DFT results

Calculations on orthorhombic Nb2Ru5Ir (space group Pbam) with r2SCAN yield a Bader partial charge averaged over Nb sites of 1.41 e, a Bader partial charge averaged over Ru sites of -0.38 e and a Bader partial charge averaged over Ir sites of -0.90 e.
Calculations on monoclinic CsNa4Br5 (space group C2/m) with r2SCAN+rVV10 yield a Bader partial charge averaged over Cs sites of 0.82 e, a Bader partial charge averaged over Na sites of 0.88 e and a Bader partial charge averaged over Br sites of -0.87 e.
With r2SCAN, we obtain for cubic ScHfPd2 (space group Fm-3m) a Bader partial charge averaged over Sc sites of 1.61 e, a Bader partial charge averaged over Hf sites of 1.60 e and a Bader partial charge averaged over Pd sites of -1.60 e.
With r2SCAN, we obtain for monoclinic Eu2Mg(BO3)2 (space group C2/m) a Bader partial charge averaged over Eu sites of 1.60 e, a Bader partial charge averaged over Mg sites of 1.77 e, a Bader partial charge averaged over B sites of 2.39 e and a Bader partial charge averaged over O sites of -1.62 e.
Calculations on tetragonal Fr4O5At (space group I4) with r2SCAN+rVV10 yield a Bader partial charge averaged over Fr sites of 0.84 e, a Bader partial charge averaged over O sites of -1.22 e and a Bader partial charge averaged over At sites of 2.74 e.
Calculations on cubic Ba12Au6Al (space group Im-3) with r2SCAN yield a Bader partial charge averaged over Ba sites of 0.94 e, a Bader partial charge averaged over Au sites of -1.39 e and a Bader partial charge averaged over Al sites of -2.19 e.
Calculations on monoclinic CrSbSe3 (space group P21/m) with r2SCAN+rVV10 yield a Bader partial charge averaged over Cr sites of 1.23 e, a Bader partial charge averaged over Sb sites of 1.00 e and a Bader partial charge averaged over Se sites of -0.74 e.
With r2SCAN, we obtain for orthorhombic Sc2RhZn (space group Pmma) a Bader partial charge averaged over Sc sites of 1.52 e, a Bader partial charge averaged over Rh sites of -1.81 e and a Bader partial charge averaged over Zn sites of -1.22 e.